| Crystal | System | Functional | Remark | Result |
|---|---|---|---|---|
| a free-standing (101) film of 8 cation layers cut from monoclinic (P21/c) ZrO2 | bare | r²SCAN+rVV10 | not checked against measurements | surface energy γ (mean of both faces) 1.93 J/m^2; E − E(bulk monoclinic P21/c) 624.8 meV per cation; size of the vacuum-level shift from one face to the other 0.01 eV |
| isolated slab with 6 metal-atom layers built from bulk ferroelectric Pca21 HfO₂ in the (100) orientation | polar axis: c, supercell: 2x1, adsorbates: none | HSE06 on r²SCAN+rVV10 geometries | not checked against measurements | surface energy γ (mean of both faces) 1.52 J/m^2; E − E(bulk monoclinic P21/c) 473.0 meV per cation; bulk energy difference ΔE, parent phase minus monoclinic (P21/c) phase 72.4 meV per cation; size of the vacuum-level shift from one face to the other 0.00 eV |
| substrate-free Hf₀.₅Zr₀.₅O₂ film 16 cation layers thick, cut parallel to the (110) plane of the monoclinic P21/c crystal | Hf planes alternating with Zr planes, no capping or adsorbates | r²SCAN+rVV10 | not checked against measurements | surface energy γ (mean of both faces) 1.81 J/m^2; E − E(bulk monoclinic P21/c) 269.7 meV per cation; bulk energy difference ΔE, parent phase minus monoclinic (P21/c) phase 0.4 meV per cation; size of the vacuum-level shift from one face to the other 0.17 eV |